First-principles data

SiO₂-on-silicon system with (110) substrate orientation, Si atom (bonded to 1 O at 1.67 Å and 3 Si at 2.32 to 2.35 Å; 4.1 Å from the defect's centre; 1.0 Å into the Si from the interface) at a Si vacancy (charge 0; 1.0 Å into the Si from the interface) in a stack | PBEsol ΔSCF on HSE06 geometries (remark: atoms' shifts narrowly missed their lab check; one small model of the interface; atoms move off their sites; the frozen core made Si's shifts 12% too large in test molecules; not converged with the cell's size) | Si 2p binding energy shift with respect to the same atom without the defect: -0.03 eV | initial-state Si 2p binding energy shift relative to the same atom in the defect-free structure: -0.02 eV
bare Cu(111), reaction MoCp2H2 → C10H11Mo* + H* (by C-H scission; MoCp2H2 = bis(cyclopentadienyl)dihydridomolybdenum), 0.88 nm² cell | rev-vdW-DF2//r²SCAN+rVV10 (remark: not checked against measurements) | energy change of reaction from isolated reactants to adsorbed products: -1.11 eV
CHNH₂(a) → CHNH(a) + H(a) on IrAl(110)-Al/Ir | RPBE//rev-vdW-DF2 | forward barrier E_a,fwd, referenced to the adsorbed reactant: 1.05 eV
amorphous SiO₂ film surface with an areal OH density of 4.1/nm², tricarbonyl(1,3-cyclohexadiene)ruthenium adsorbed on a full inhibitor layer of (dimethylamino)trimethylsilane (bound by SiMe3(NMe2) + H* → SiC3H9* + C2H7N; 2.8 per nm²), less one molecule per cell,, 1.45 nm² supercell | ωB97M-V//r²SCAN+rVV10 (remark: not checked against measurements; one patch of a glass that a learned potential made; the slab has a lower form) | non-dissociative adsorption energy (negative if bound): -0.76 eV
gas-phase reaction Si(NMe2)3(OiPr) → Si(NMe2)3(OH) + propene | PBE0-D3(BJ) (remark: not checked against measurements) | enthalpy of activation at 298 K (one step): 251.9 kJ/mol | ΔS^‡ for one step at 298 K, 1 bar: 8 J/(mol K)
bare TiN(100), tetrakis(dimethylamido)hafnium adsorbed on a full inhibitor layer of ethanol (bound by EtOH → C2H5O* + ½ H2; 6.7 per nm²), 1.78 nm² cell | optB88-vdW//r²SCAN+rVV10 (remark: not checked against measurements) | non-dissociative adsorption energy (negative if bound): -0.76 eV
a-SiC:H with 42 at.% H (modeled as Si₄₀C₄₄H₆₀), reaction Si-CH3 + HF → Si-F + CH4 of one molecule with one Si-CH3 bond, at one 1.85 Å bond picked for a low transition state, with the attacked Si bonded to 4 C, and the leaving C to 3 H and 1 Si at angles of 105°, 111° and 116° to the bond, with the molecule beside it, before it reacts | r²SCAN+rVV10 (remark: the glass is a bond-switching model) | QTAIM charge of the attacked Si center: 2.78 e | atoms-in-molecules (AIM) net charge of the leaving carbon: -0.77 e | Bader charge on the F atom of the molecule: -0.79 e | Bader charge q(H) of the transferred atom: 0.71 e
OH-covered a-InGaZnO₄ with 6.9 OH nm⁻², reaction O-H* + O-GaMe2* → (O)2GaMe* + CH4 (later ligand exchange; following O-H* + GaMe3 → O-GaMe2* + CH4; the grafted Ga is bonded to two O of the surface), 1.16 nm² surface cell | RPBE//r²SCAN+rVV10 (remark: not checked against measurements; one patch of a glass that a learned potential made) | reaction energy including product desorption, at the best site found: -0.24 eV
chain-C6(ad) → 2 CCC(ad) on the Si termination of NiSi₂(111), chain-C6: a chain of bare carbon atoms | optB88-vdW//rev-vdW-DF2 (remark: not checked against measurements; the surface itself rearranges) | ΔE_rxn (species adsorbed separately): 1.54 eV
hydroxylated m-ZrO₂(1̄11) with 4.5 × 10¹⁴ bridging OH/cm², MoO2Cl2 adsorbed on a full inhibitor layer of acetic acid (bound by AcOH + OH* → C2H3O2* + H2O; 4.5 per nm²), less one molecule per cell,, 1.33 nm² supercell | rev-vdW-DF2//r²SCAN+rVV10 (remark: not checked against measurements; includes a rearrangement of the surface) | non-dissociative adsorption energy (negative if bound): -1.66 eV
GeSi3 [P-4m2], Mg on Ge's site, an ordered alloy | DD-RSH-CAM (remark: a charge may not be stable; this method missed its lab check) | (−/2−) thermodynamic transition level above the valence band edge: 0.68 eV | (−/2−) thermodynamic transition level below the conduction band edge: 0.22 eV
AlCl₃ adsorbate on Mo(110) | rev-vdW-DF2 (remark: this method missed its lab check; some starts fell apart, so it may be short-lived) | E_ad (negative = bound): -2.45 eV | reaction energy of formation from solid aluminum, gaseous HCl and gaseous H₂: -5.46 eV
gas-phase dissociative ionization e⁻ + RhCp(N2) → RhCp⁺ + N2 + 2 e⁻ | ωB97M-V//ωB97X-D3(BJ) (remark: not checked against measurements; a ground state's spin is unsure) | reaction threshold energy from thermochemistry at 0 K: 7.20 eV
Si, Asᵢ, charge state +1 | DFT-PBEsol (remark: from a small supercell, whose images affect the defect strongly) | interatomic distance r between As and its 6th–7th closest Si atoms: 3.03 angstrom | k_stretch(As–Si) for the 6th–7th nearest Si: 0.9 eV/Å²
SiMe3Cl adsorbed on fluorinated monoclinic HfO2(001), with 7.6 bridging F per nm², coverage 0.95 per nm², reacted: split into SiC3H9 (on O) and Cl (on Hf), 1 Si-Cl bond opened | ωB97M-V//r²SCAN+rVV10 (remark: not checked against measurements; one of several forms of this termination; the surface is metastable, as it has a lower form; other products may be lower) | reaction energy for chemisorption from the gas, with reaction at the surface (negative = exothermic): -1.61 eV
fluorite CaF₂, W_Ca | DFT (r2SCAN) (remark: the spin is unsure) | number of unpaired spins in charge state +4: 0.0 | number of unpaired spins in charge state +3: 1 | number of unpaired spins in charge state +2: 2 | number of unpaired spins in charge state +1: 3 | number of unpaired spins in charge state 0: 0.0 | local magnetic moment on the W atom in charge state +3, within its PAW sphere: 0.90 μB
sapphire (Al₂O₃), Niᵢ | r²SCAN with HSE06 band edges (remark: a lower state may be missing; less sure for a partly filled d or f shell; an unsure finite-size correction; the host's gap may be too narrow) | (3+/2+) thermodynamic transition level above the valence band edge: 0.99 eV | (3+/2+) thermodynamic transition level below the conduction band edge: 7.12 eV
Cl on O's site in amorphous In-Zn oxide (In:Zn = 1:3), at an O site originally bonded to Zn at 1.98 Å, Zn at 2.03 Å, Zn at 2.04 Å, In at 2.06 Å | DD-PBE0 (remark: a learned potential made the glass; not checked against measurements; one site in one model; the ion has left its site, so it's more like an interstitial near a neutral vacancy) | (+/−) thermodynamic transition level below the conduction band edge: -0.40 eV
ordinary Zn–O bond in the vicinity of the interface of amorphous Al₂O₃ on amorphous InGaZn₄O₇, 0.1 Å into the amorphous InGaZn4O7 from interface 2, total charge 0, reaction: Zn-O + H2O → Zn-OH + H-O | hybrid DFT (HSE06) (remark: one path at one site in one model; the bonds that change differ from those named; an end point may not be fully relaxed; more than one step, with one saddle converged; not checked against measurements) | saddle-point energy relative to the neutral site and H₂O at infinite separation: 1.58 eV
the aqueous cleavage of the Si-O bond of Si(OSiH3)2F-OSiH3 (a cluster model of SiO2) by HF2⁻, 3 further explicit waters, etchant at 1 mol/L, associative path | LC-ωPBE-D3(BJ)/SMD//B3LYP-D4 (remark: this method missed its lab check) | Gibbs free energy of the reactant complex relative to the separated reactants at 25 °C: 26.2 kJ/mol | G_rel of the 1st TS (forming Si–F bond, 25 °C, zero at separated reactants): 46.0 kJ/mol | ΔG of the first intermediate (adduct) vs. separated reactants at 25 °C: 21.5 kJ/mol | free energy of the second transition state (Si-F bond formation with 3 hydrogen transfers) with respect to the isolated reactants at 25 °C: 55.0 kJ/mol | relative Gibbs energy of the adduct INT2 (25 °C, separated reactants as zero): 28.6 kJ/mol | Gibbs energy ΔG of the Si–O bond-breaking transition state TS3 at 25 °C referenced to infinitely separated reactants: 38.0 kJ/mol
decomposition of surface-bound CCCCC to surface-bound CCC and C2 on silicon-terminated tetragonal MoSi₂(112) | rev-vdW-DF2 (remark: this method missed its lab check; the surface itself rearranges) | forward barrier E_a,fwd, referenced to the adsorbed reactant: 2.04 eV
substitutional Cl at the O site in a-InGaZnO with In:Ga:Zn = 3:2:1, Fermi level at E_c, reference states 1/2 Cl₂ and 1/2 O₂, first shell of the O site before defect formation: Ga 1.88 Å, Zn 1.98 Å, In 2.36 Å, In 2.58 Å | DD-PBE0 (remark: a learned potential made the glass; not checked against measurements; one site in one model) | formation energy of the defect in the +1 charge state: 1.57 eV
gaseous Ir(cod)⁺, singlet, cation of: (1,5-cyclooctadiene)iridium | ωB97X-D3(BJ) | net Hirshfeld charge on the Ir atom: 0.47 e | Hirshfeld charge on the 1,5-cyclooctadiene ligand: 0.53 e
2D SnSe (monolayer, SnS prototype), subjected to -4% biaxial strain, after structural optimization of a polar input geometry | r²SCAN+rVV10 (remark: not checked against measurements) | valence band maximum relative to the vacuum above (at 0.74 of the way from Γ to X): -4.402 eV | conduction band minimum at Γ relative to the top vacuum level: -3.298 eV
gaseous IrF4, name: iridium tetrafluoride | PBE0-D3(BJ)//ωB97X-D3(BJ) (remark: not checked against measurements) | vertical ionisation energy (VIE): 12.33 eV | electron affinity at the fixed neutral geometry: 3.78 eV | adiabatic electron affinity E_ea: 4.08 eV | anion VDE: 4.43 eV
the gas-phase dissociative ionization e⁻ + YO(OH) → YO⁺ + OH + 2 e⁻ | ωB97M-V//ωB97X-D3(BJ) (remark: not checked against measurements) | reaction threshold energy from thermochemistry at 0 K: 10.65 eV
InN [P6₃mc, No. 186], Mn replacing In at the I_1 fault, (0001) plane,, charge state -1 | PBEsol on r²SCAN geometries (remark: not checked against measurements; the charge may not stay on the guest) | dopant segregation energy at the site closest to the fault plane, taken from the side of the polar fault with the lower dopant energy, negative values meaning segregation is favored: 0.068 eV | dopant segregation energy at the most favorable site near the fault, taken from the side of the polar fault with the lower dopant energy, negative values meaning segregation is favored: 0.004 eV
one Na atom on free-standing monolayer 1H-WS2 with a vacancy of one W and all its six S neighbours | r²SCAN+rVV10 (remark: this method missed its lab check; may not be converged; the empty opening is metastable) | transition-state energy for penetration relative to the free atom: -2.87 eV | energy relative to bulk Na at the transition state for passing through: -1.74 eV | saddle-point energy for permeation through the sheet, relative to an adatom on the pristine sheet: -1.83 eV
aqueous oxidation of the Si-Sb bond of SiH2(OH)-SbH2 (a cluster model of antimony-doped silicon) by H2O2, microsolvated by 3 additional waters, etchant at 1 mol L⁻¹, alternative to the lowest-energy path found, oxidation in a single step | PBE0-D3(BJ)/SMD//B3LYP-D4 (remark: this method missed its lab check) | Gibbs energy of activation at 25 °C taken as the largest increase from the reactants or any preceding minimum: 82.6 kJ/mol
[Au(C₃H₄N₂)(H₂O)]⁺ dissolved in water, linear, singlet, ligand bound by 1 ring N, protonated at ring N; ligand, in any protonation state: imidazole | B3LYP-D4/C-PCM with no outer waters | r(O–H) for the most positive H: 0.974 angstrom | ZPVE: 260.2 kJ/mol | co-ordination number of the gold centre: 2
O at the (213̄1) TB in hcp Ru, A = 0.93 nm² per solute | RPBE (remark: only its sign in r2SCAN was checked against measurements) | Rice-Wang change in work of separation per solute atom, solute left in its as-cleaved position (negative if embrittling): -2.40 eV
the reaction SiHI3* → SiI3* + H* on Si-terminated C49-TiSi2(021) (axes a < c < b) | harmonic transition-state theory on r²SCAN+rVV10//rev-vdW-DF2 (remark: the same calculation in rev-vdW-DF2 missed its lab check on barriers) | 200 °C forward rate constant, log10(k/s⁻¹): 12.2 | 300 °C forward rate constant, log10(k/s⁻¹): 12.2 | 400 °C forward rate constant, log10(k/s⁻¹): 12.3 | common logarithm of the reaction probability per molecule striking the surface from the gas at 300 °C: -0.5